Computed values

Bi2SrS4 (Cmcm) by HSE06 → strong-absorption onset (α = 10 μm⁻¹) 2.505 eV, spectral reflectance at 589 nm 33.18 %, real refractive index (589 nm) 3.713, Im(ñ) at 589 nm 0.126, real refractive index (193 nm) 1.213, Im(ñ) at 193 nm 1.575